compound & symmetry & system & functional & remark & isotropic hyperfine interaction with the ²⁹Si nucleus [MHz] & ²⁹Si dipolar hyperfine coupling T (A∥ = a$_{iso}$ + 2T) [MHz] \\
\hline
4H-SiC & P6$_{3}$mc & rhodium at the silicon position ($\mathrm{Rh_{Si}}$), 4H polytype, charge -1, spin 1, on the hexagonal site of Si, about Cs symmetry, nucleus: Si with 4 C at 1.84 to 1.90 Å, 3.1 Å from the atom with the most spin, mean of 2 alike & DD-PBE0 on HSE06 geometries & the ground state is unsure; the isotropic part lacks core polarization & -11.5 & -0.58 \\
diamond cubic Si & Fd$\bar{3}$m & boron-nickel pair ($\mathrm{B_{Si}}$–$\mathrm{Ni_{i}}$), charge 0, spin 1/2, about Cs symmetry, nucleus: Si with 1 B at 2.17 Å, 3 Si at 2.38 to 2.42 Å and 1 Ni at 2.54 Å, 2.54 Å from the atom with the most spin & HSE06 hybrid DFT & the isotropic part lacks core polarization & -23.9 & -2.90 \\
alpha-quartz SiO$_{2}$ & P3$_{2}$21 & sulfur-vacancy pair ($\mathrm{S_{O}}$–$\mathrm{V_{O}}$), charge +1, spin 1/2, about C1 symmetry, nucleus: Si with 3 O at 1.61 to 1.62 Å and 1 S at 2.10 Å, 3.45 Å from the atom with the most spin & DD-PBE0 on HSE06 geometries & this charge is never the stable one; the isotropic part lacks core polarization & -29.7 & -2.18 \\